First-principles data

Calculations on Sc5PtAg4 [P4/mmm, No. 123] with r2SCAN yield a density of 7.269 g/cm³, a mean distance to the nearest neighbour of 2.919 Å, a lattice constant a of 3.382 Å, a lattice constant c of 17.00 Å and a mean distance from the Pt site to its 8 nearest neighbours of 2.850 Å.

With PBEsol, we obtain for Fe3Pb2 [R-3m] a density of 11.54 g/cm³, a mean distance to the nearest neighbour of 2.585 Å, a lattice constant a of 5.394 Å, a lattice constant c of 19.94 Å and a mean distance from the Pb site to its 9 nearest neighbours of 2.835 Å.

Calculations on GaBiTe2 [P-1, No. 2] with PBEsol yield a density of 7.511 g/cm³, a mean distance to the nearest neighbour of 2.901 Å, a lattice constant a of 4.047 Å, a lattice constant b of 7.388 Å, a lattice constant c of 8.366 Å and a mean distance from the Te site to its 4 nearest neighbours of 2.943 Å.

With PBEsol, we obtain for Y2ScBiS6 [C2/m, No. 12] a density of 4.783 g/cm³, a mean distance to the nearest neighbour of 2.642 Å, a lattice constant a of 12.23 Å, a lattice constant b of 3.720 Å, a lattice constant c of 9.540 Å and a β of the conventional cell of 93.44 °.

With r2SCAN, we obtain for WMo2Si2C5 [R3m, No. 160] a density of 6.912 g/cm³, a mean distance to the nearest neighbour of 1.947 Å, a lattice constant a of 3.117 Å, a lattice constant c of 42.14 Å and a mean distance from the Mo site to its 4 nearest neighbours of 2.033 Å.

Calculations on LaNi2Al2 [P4/nmm, No. 129] with r2SCAN yield a density of 5.868 g/cm³, a mean distance to the nearest neighbour of 2.580 Å, a lattice constant a of 4.267 Å, a lattice constant c of 9.644 Å and a mean distance from the Ni site to its first shell of neighbours of 2.443 Å.

With rev-vdW-DF2, we obtain for AsOF [P21] (started as P1) a density of 3.693 g/cm³, a mean distance to the nearest neighbour of 1.815 Å, a lattice constant a of 4.002 Å, a lattice constant b of 4.408 Å, a lattice constant c of 5.633 Å and a β of the conventional cell of 95.86 °.

Calculations on NbTa8 [I4/mmm, No. 139] with r2SCAN yield a density of 15.70 g/cm³, a mean distance to the nearest neighbour of 2.859 Å, a lattice constant a of 9.925 Å, a lattice constant c of 3.308 Å and a mean distance from the Ta site to its 8 nearest neighbours of 2.866 Å.

With r2SCAN, we obtain for Ga7P5Sb2 [R3m, No. 160] a density of 4.665 g/cm³, a mean distance to the nearest neighbour of 2.393 Å, a lattice constant a of 3.990 Å, a lattice constant c of 68.66 Å and a mean distance from the Ga site to its 4 nearest neighbours of 2.449 Å.

Calculations on Ba2ScBiHf2O9 [Cmmm, No. 65] with HSE06 yield a density of 8.137 g/cm³, a mean distance to the nearest neighbour of 2.195 Å, a lattice constant a of 5.860 Å, a lattice constant b of 17.41 Å, a lattice constant c of 4.118 Å and a mean distance from the Hf site to its 6 nearest neighbours of 2.059 Å.

Calculations on La4AgAuPb4 [Cm, No. 8] with PBEsol yield a density of 9.818 g/cm³, a mean distance to the nearest neighbour of 3.025 Å, a lattice constant a of 11.76 Å, a lattice constant b of 4.721 Å, a lattice constant c of 11.49 Å and a β of the conventional cell of 116.4 °.

With r2SCAN, we obtain for Nb3HfSi2Sn2 [P-6m2] a density of 7.920 g/cm³, a mean distance to the nearest neighbour of 2.615 Å, a lattice constant a of 3.668 Å, a lattice constant c of 27.02 Å and a mean distance from the Hf site to its 3 nearest neighbours of 2.596 Å.

With r2SCAN, we obtain for Mn2Fe3In3 [Pmmm, No. 47] a density of 8.040 g/cm³, a mean distance to the nearest neighbour of 2.713 Å, a lattice constant a of 3.782 Å, a lattice constant b of 4.105 Å, a lattice constant c of 8.273 Å and a mean distance from the In site to its 12 nearest neighbours of 2.863 Å.

Calculations on W2As2Se [R-3m, No. 166] with r2SCAN+D3(BJ) yield a density of 11.22 g/cm³, a mean distance to the nearest neighbour of 2.666 Å, a lattice constant a of 3.079 Å, a lattice constant c of 32.26 Å and a mean distance from the W site to its 3 nearest neighbours of 2.568 Å.

With PBEsol, we obtain for Mo2AlCo5 [Amm2, No. 38] a density of 9.208 g/cm³, a mean distance to the nearest neighbour of 2.453 Å, a lattice constant a of 4.100 Å, a lattice constant b of 5.163 Å, a lattice constant c of 8.749 Å and a mean distance from the Al site to its 12 nearest neighbours of 2.549 Å.

With r2SCAN, we obtain for InScGe2O7 [C2/m] (C2 order with 67% unlike pairs) a density of 4.935 g/cm³, a mean distance to the nearest neighbour of 1.815 Å, a lattice constant a of 10.63 Å, a lattice constant b of 8.761 Å, a lattice constant c of 6.658 Å and a β of the conventional cell of 115.1 °.

Calculations on Ag2CuSnS4 [I-42m, No. 121] with r2SCAN yield a density of 4.953 g/cm³, a mean distance to the nearest neighbour of 2.361 Å, a lattice constant a of 5.434 Å, a lattice constant c of 11.95 Å and a mean distance from the Cu site to its 4 nearest neighbours of 2.285 Å.

Calculations on WPt6Ti5 [Cmmm, No. 65] with r2SCAN yield a density of 14.47 g/cm³, a mean distance to the nearest neighbour of 2.748 Å, a lattice constant a of 3.942 Å, a lattice constant b of 11.79 Å, a lattice constant c of 7.866 Å and a mean distance from the Pt site to its 8 nearest neighbours of 2.774 Å.

Calculations on Mn3PtNi2 [Pmma, No. 51] with PBEsol yield a density of 10.35 g/cm³, a mean distance to the nearest neighbour of 2.508 Å, a lattice constant a of 3.983 Å, a lattice constant b of 3.253 Å, a lattice constant c of 11.82 Å and a mean distance from the Mn site to its 12 nearest neighbours of 2.643 Å.

With HSE06, we obtain for ordered Rb2Zn0.5Cd0.5Ge0.5Sn0.5 [Cm, No. 8] a density of 3.741 g/cm³, a mean distance to the nearest neighbour of 3.159 Å, a lattice constant a of 8.388 Å, a lattice constant b of 11.31 Å, a lattice constant c of 6.656 Å and a β of the conventional cell of 90.84 °.

With HSE06, we obtain for orthorhombic perovskite MgTiO3 [Pnma, No. 62] a density of 4.088 g/cm³, a mean distance to the nearest neighbour of 1.963 Å, a lattice constant a of 5.254 Å, a lattice constant b of 7.383 Å, a lattice constant c of 5.033 Å and a mean distance from the Mg site to its 8 nearest neighbours of 2.308 Å. As measured, MgTiO3 (R-3) has a density of 4 g/cm³.

Calculations on Ca2Hf2S3O3 [Fmm2, No. 42] with PBEsol yield a density of 5.556 g/cm³, a mean distance to the nearest neighbour of 2.237 Å, a lattice constant a of 8.709 Å, a lattice constant b of 10.13 Å, a lattice constant c of 7.877 Å and a mean distance from the Hf site to its 2 nearest neighbours of 2.013 Å.

Calculations on Sn6Al2PN [C2/m, No. 12] with r2SCAN yield a density of 6.127 g/cm³, a mean distance to the nearest neighbour of 2.637 Å, a lattice constant a of 11.45 Å, a lattice constant b of 3.500 Å, a lattice constant c of 11.02 Å and a β of the conventional cell of 95.15 °.

Calculations on Au9Zn2Cu [Cmmm, No. 65] with r2SCAN yield a density of 16.59 g/cm³, a mean distance to the nearest neighbour of 2.733 Å, a lattice constant a of 4.116 Å, a lattice constant b of 12.24 Å, a lattice constant c of 7.817 Å and a mean distance from the Zn site to its 12 nearest neighbours of 2.780 Å.